Simulation summary

rhombohedral GeO6SnZn2 (R3), lithium substituting for zinc (3-fold site), 25% Li-doped | mBJ | total magnetic moment per cell 1 Bohr magnetons | maximum atom-resolved spin moment 0.123 Bohr magnetons
WTe2, Sb substituting for W in a sheet, 1 in 12 | r2SCAN+rVV10 (remark: doubtful) | total magnetic moment per cell 1 Bohr magnetons
zinc blende GaN, lead substituting for gallium, 1 of 16 replaced | RPBE+D3 (remark: doubtful: the moment doesn't fit the electron count, so bands are partly filled on this k-mesh) | total magnetic moment per cell 0.594 Bohr magnetons | maximum atom-resolved spin moment 0.075 Bohr magnetons
orthorhombic Hf2N2S (Immm), neutral nitrogen interstitial, 25-atom supercell | DFT-PBE | total magnetic moment per cell 1 Bohr magnetons | maximum atom-resolved spin moment 0.398 Bohr magnetons
cubic InP (F-43m), neutral indium vacancy, 32-atom supercell | DFT (r2SCAN) (remark: doubtful: the moment doesn't fit the electron count, so bands are partly filled on this k-mesh) | total magnetic moment per cell 1.889 Bohr magnetons | maximum atom-resolved spin moment 0.236 Bohr magnetons
tetragonal ClCsITl (P4mm), neutral iodine vacancy, 32-atom supercell | DFT (r2SCAN) (remark: doubtful) | total magnetic moment per cell 0.500 Bohr magnetons | maximum atom-resolved spin moment 0.022 Bohr magnetons
Cu3AsS4 (Pmn21), Co substituting for Cu (site 1 of 2), 1 in 12 | r2SCAN+rVV10 | total magnetic moment per cell 2.095 Bohr magnetons | maximum atom-resolved spin moment 2.037 Bohr magnetons
hexagonal MoS4Sn (P-6m2), neutral tin interstitial, 24-atom supercell | rev-vdW-DF2 (remark: doubtful) | total magnetic moment per cell 0.435 Bohr magnetons | maximum atom-resolved spin moment 0.111 Bohr magnetons